Simulation summary

[HSE06 on r2SCAN geometries] amorphous InGaZnO4, O atom (bonded to 2 Ga and 1 Zn; 3.94 Å from the defect) at an O vacancy (charge 0; the missing O was bonded to 3 In and 1 Zn; nearest metals In at 1.5 Å, In at 2.0 Å, In at 2.4 Å, Zn at 2.5 Å and Zn at 3.1 Å) (remark: such values missed their lab check; a learned potential made the glass): quadrupole coupling C_Q of ¹⁷O = 3.76 MHz